{"formula": "(110) intermetallic Ta₅Fe surface", "sg": "P4/mmm", "case": "4.5 Å thick layer", "xc": "HISS", "magnetic moment [μB/atom]": 0.1}
{"formula": "(101̄0) intermetallic GdNiAl surface", "sg": "P6̄2m", "case": "11.8 Å thick layer", "xc": "DFT (PBEsol)", "magnetic moment [μB/atom]": 2.4}
{"formula": "intermetallic Fe₃Pd₄Co", "sg": "I4/mmm", "xc": "r2SCAN meta-GGA", "magnetic moment [μB/atom]": 1.6}
{"formula": "Eu2RuH6", "sg": "Fm-3m", "case": "(110) surface, 10.4 Å film", "xc": "HSE06 hybrid DFT", "magnetic moment [μB/atom]": 1.6}
{"formula": "intermetallic Mn₃Ga", "sg": "P6₃/mmc", "experiment": "Mn3Ga (D0_22, I4/mmm): saturation moment per atom 0.1 μB", "xc": "WC", "remark": "not the ground state; doubtful: the cells may be in different spin or electronic states, so their differences needn't come from the stated change", "magnetic moment [μB/atom]": 0.8}
{"formula": "(100) intermetallic Zr₂TiGa₂ surface", "sg": "P4/mbm", "case": "3.5 Å thick layer", "xc": "r²SCAN+SOC", "magnetic moment [μB/atom]": 0.7}
{"formula": "intermetallic Ir₂CoNi", "case": "film, in (100) orientation,, thickness of about 7 Å, with substitution of the outermost Co by Ru", "xc": "r2SCAN meta-GGA", "magnetic moment [μB/atom]": 0.7}
{"formula": "(112̄0) intermetallic CoPt₂Ni surface", "sg": "R3̄m", "case": "5.3 Å thick layer", "xc": "HISS", "magnetic moment [μB/atom]": 1.0}